{"formula": "W9Se13S17", "sg": "P1", "xc": "r2SCAN+rVV10", "formation energy [eV/atom]": -0.59}
{"formula": "SiTeSe", "sg": "P21/c", "xc": "r2SCAN+rVV10", "density [g/cm³]": 4.24, "cohesive energy [eV/atom]": 3.63}